- BaPd3Ga2 [Imma], no spin: r²SCAN formation energy -0.78 eV atom⁻¹
- Pt2PaThP2 [P-6m2, hexagonal]: r²SCAN formation energy -1.38 eV atom⁻¹
- ReV6Ge [Pm-3, cubic]: r²SCAN formation energy -0.31 eV atom⁻¹
- Au5MnY3 [R-3, rhombohedral]: r²SCAN formation energy -0.82 eV atom⁻¹
- La3AuSb2Te3 [Pmmn]: r²SCAN formation energy -1.43 eV atom⁻¹
- TcTiMg2O6 [R3, rhombohedral]: r2SCAN+U formation energy -2.74 eV atom⁻¹
- MgHfTe3 [Fddd]: r2SCAN+rVV10 formation energy -0.89 eV atom⁻¹
- Ca4Ag4Ga [I4/mmm]: PBEsol formation energy -0.31 eV atom⁻¹